Calculated properties

Within DFT (PBEsol), Cd3 V1 in I4/mmm is found to have a c33 of 85.71 GPa, a c44 of 27.87 GPa and a largest on-site spin moment of 2.634 μB. L12 AuAg₃ was studied in DFT (PBEsol), where its Poisson's ratio (Hill) equals 0.376, its longitudinal sound velocity vl (polycrystalline) equals 3.726 km s⁻¹, its polycrystalline transverse sound velocity equals 1.664 km s⁻¹ and its elastic Debye temperature θD equals 218.7 K.